Simulation summary

When the reaction Ru(EtCp)(dmpd)* → Ru(dmpd)* + (EtCp)* on Ru(0001) precovered with 0.6 (EtCp) per nm² (1.59 nm² cell, dmpd: 2,4-dimethylpentadienyl) is calculated with r2SCAN+rVV10//rev-vdW-DF2 (remark: the same calculation in rev-vdW-DF2 missed its lab check on clean surfaces' barriers; DFT didn't follow the whole path; the saddle is mainly another motion than the bond's breaking; the clean surface's value is doubtful), the energy of the transition state less that on the clean surface, both relative to the gas is 0.48 eV. When the reaction Mo(C6H6)2* + O* → Mo(C6H6)* + cyclo[CH(O)CHCHCHCHCH]* on Mo(110) precovered with 9.1 O per nm² (surface cell area 1.75 nm²) is calculated with RPBE//rev-vdW-DF2 (remark: the barrier may be far too high, as the path may not begin at the reactant's lowest pose; a lower path, on which other bonds change too, may exist; the clean surface's value is doubtful; DFT didn't follow the whole path; the clean surface's cell may differ in width; it binds differently on the clean surface), the energy of the transition state less that on the clean surface, both relative to the gas is 1.46 eV.